According to r2SCAN, interstitial H in non-crystalline In-Ga oxide of metal ratio In:Ga = 1:1 (EF at the CBM, referenced to ½H2) (remark: a learned potential made the glass; not checked against measurements; some of its traps are shallow in r2SCAN, and may ionise in a larger cell) has a SD of E_form over sites (charge state -1) of 0.40 eV.
According to transition-state theory on r2SCAN+rVV10, the reaction Mo(PhEt)2 → Mo(PhEt)* + PhEt* (Mo(PhEt)2 = bis(ethylbenzene)molybdenum) at a full inhibitor layer of butylphosphonic acid (bound by BuPO3H2 → PC4H10O3* + ½ H2; 5.6 per nm²) on clean TiN(100) (at a gas pressure of 10 Pa, in a 1.78 nm² simulation cell) (remark: not checked against measurements; a surface atom is drawn up, over an unknown barrier; from a constrained structure, not a true saddle; its electronic state is in doubt; the inhibitors move aside, over an unknown barrier; with estimated vibrations) has a log10(A / s⁻¹) for the reaction from the adsorbed state at 250 °C of 12.8 and a log10 of the first-order rate constant for reaction of the adsorbed species, in s⁻¹, at 250 °C of -92.0.
According to r2SCAN, an aluminum atom occupying an yttrium lattice site next to a silicon atom occupying an yttrium lattice site (AlY–SiY) in cubic Y2O3 (space group Ia-3, cubic) (charge -1, C1 symmetry, local vibrational mode: the 3rd highest of 5 found about its light atoms, mainly a stretch of O-Al) (remark: the structure may be metastable in r2SCAN) has a mode kinetic energy fraction on O at 1.82 Å from the defect's Al of 0.50, a proportion of the vibrational mode's kinetic energy localised on the aluminum of the defect of 0.13, a modal KE fraction (nearby O, higher value of 2) of 0.06 and a mode kinetic energy fraction on the smaller contributor of 2 nearby O atoms of 0.06.
At the HSE06 (relaxed in HSE06) level, substitutional N at the O site in amorphous InGaZnO4 quenched at 3 K/ps (fourfold-coordinated O site, originally 1.85 Å from Ga, 1.97 and 2.14 Å from two Zn, 2.21 Å from In) (remark: a learned potential made the glass; not checked against measurements, and a related check on crystals missed; the RPA puts such levels lower in energy; one site in one model; includes a lasting rearrangement of the glass) shows a (-/+) charge transition level below the CBM of 1.11 eV.
According to r2SCAN-D4//PBE0-D3(BJ), the gas-phase reaction BH2OH → BH2O + H (remark: not checked against measurements) has a ΔH_298K of reaction of 387.6 kJ/mol.
According to CCSD(T) with measured sublimation enthalpies, the reaction MoOCl4(g) + 1/2 (CH3)3CNH2(g) → Mo(s) + 1/2 CH3CN(g) + CO(g) + 4 HCl(g) has a reaction enthalpy ΔH at T = 298 K of 1.50 eV.
At the optB88-vdW//rev-vdW-DF2 level, the reaction Al(CH3)3* → Al(CH3)2* + CH3* on Al/Co-terminated CoAl(110) (remark: the same calculation in rev-vdW-DF2 missed its lab check; it probably has a faster way to split; DFT didn't follow the whole path) shows an activation energy (Ea) relative to the adsorbed reactant state of 0.08 eV and an Ea,app (from the gas-phase reactant) of -1.12 eV.
At the LDA level, perovskite SrTiO3 with 1 Hf for Ti in 4 formula units ((110) film at -2% biaxial strain, space group P1, pseudocubic axes a ≤ b, single domain at 0 K and fixed strain) (remark: the same calculation in r2SCAN+rVV10 missed its lab check; for one orientation of the dopants; the cell is polar, so this may be a frozen ferroelectric's response; omits the quantum motion that keeps real SrTiO3 non-polar) shows a smallest principal component of the static permittivity tensor of 108, a median eigenvalue of the static permittivity tensor εs of 129 and a largest principal static dielectric constant of 215.
At the r2SCAN level, a tantalum atom occupying a scandium lattice site (TaSc) in ScAl3 (space group Pm-3m, cubic) (chemical potentials bounded by the elemental phases or spontaneous vacancy formation, competing compounds not considered) (remark: not checked against measurements) shows a solution energy of Ta under Al-rich conditions, relative to bulk Ta of -0.90 eV and a solution energy of Ta under Sc-rich conditions, relative to bulk Ta of 1.06 eV.
At the PBEsol on r2SCAN+rVV10 geometries level, rutile-structured TiO2 with 2 aluminum substituted for titanium and 1 missing oxygen atom per 16 formula units (lowest-energy ordering sampled, (110) thin film, 50% of the misfit with SnO2 accommodated elastically, Cm structure, undistorted rutile axes labeled so that a ≤ b) (remark: this method missed its lab check; the rutile cell can't hold a distortion that may lower it; for one orientation of the dopants) shows a clamped-ion permittivity ε∞,a of 6.19, an ε∞ along b of 6.19 and an optical permittivity ε∞ along c of 7.11.
At the TASK level, NiMgGe (space group Pnma, orthorhombic) (remark: not checked against measurements) shows a Fermi surface area (both spin channels included) of 21.6 Å⁻², an average Fermi velocity of 6.28 ×10⁵ m/s and a density of states at the Fermi level of 0.375 states/(eV atom).
According to ωB97X-D3(BJ), gaseous CoCp(NH3) (name: ammine(cyclopentadienyl)cobalt) has a shortest center-to-ligand Co-C distance of 2.132 Å, a longest center-to-ligand Co–C distance of 2.188 Å, a r(Co-N) of 2.043 Å and a Cp–Co–N bond angle of 160 degrees.
At the harmonic transition-state theory on r2SCAN+rVV10//rev-vdW-DF2 level, the reaction Me-amd* + CH3OH* → HMe-amd* + CH3O* on Ru(10-11) (HMe-amd: N,N'-dimethylacetamidine, Me-amd: N,N'-dimethylacetamidinate) (remark: the same calculation in rev-vdW-DF2 missed its lab check on barriers) shows a log10 k_fwd (s⁻¹ per site, unit coverages) at 200 °C of 9.0, a log10 k_fwd (s⁻¹ per site, unit coverages) at 300 °C of 9.5, a log10 k_fwd (s⁻¹ per site, unit coverages) at 400 °C of 9.8 and a log10 of the backward rate constant in site⁻¹ s⁻¹ at 300 °C and unit coverages of 6.3.
At the HSE06 level, an O-enriched TaN(001)/a-SiO2/TaN(001) stack (+4.0 O/nm²) (interface index 1) (remark: one small model of the interface; this method failed its lab check) shows an n-type Schottky barrier height (metal Fermi level to oxide CBM) of 3.34 eV.
At the r2SCAN+rVV10 level, a free-standing (100) slab of polar orthorhombic (Pca21) Hf0.5Zr0.5O2 with 6 cation layers (P ∥ c, alternating Hf/Zr planes, ε_biaxial = +1.5%, clean) (remark: not checked against measurements; it may have no barrier to the lower form; only metastable) shows a surface stress along the 5.11 Å cell edge (tensile positive) of 1.22 N/m, a surface stress σs perpendicular to the 5.11 Å cell vector (negative if compressive) of 1.11 N/m and an absolute off-diagonal component of the surface stress tensor, with one axis along the 5.11 Å cell edge of 5.82 N/m.
At the HSE06 level, Au migration by the interstitial mechanism in wurtzite AlN (space group P63mc) (path: the lowest for long-range travel within one plane, charge -1) (remark: a rival form or path lies close; not checked against measurements) shows a lowest eigenvalue of the saddle-point elastic dipole tensor relative to the orientation-averaged ground state (positive for lattice expansion) of 0.1 eV, an intermediate principal component of the activation elastic dipole, saddle point minus orientation-averaged ground state (positive if it expands the crystal) of 4.0 eV and a largest principal value of the saddle-point elastic dipole tensor relative to the orientationally averaged ground-state dipole tensor (positive for lattice expansion) of 6.9 eV.